Computed values

Task: estimate the HSEsol result for Nb5Ru (P4/mmm) (remark: without LO-TO splitting).
Answer: top zone-centre optical mode 262 cm-1

Task: estimate the LDA result for monoclinic zirconium titanium telluride (ZrTiTe4) (P2/m) (remark: without LO-TO splitting).
Answer: top zone-centre optical mode 254 cm-1

Task: estimate the PET-OMat-S+D3(BJ) (machine-learned potential) result for monoclinic Cl2 Ga1 I1 (C2/m) (at 6 GPa) (remark: without LO-TO splitting).
Answer: top zone-centre optical mode 415 cm-1

Q: What does r2SCAN give for tetragonal Ba-Pt-Zn compound BaPt2Zn2 (I4/mmm) (+2.25% shear strain between [100] and [001]) (remark: without LO-TO splitting)?
A: The top zone-centre optical mode is 170 cm-1.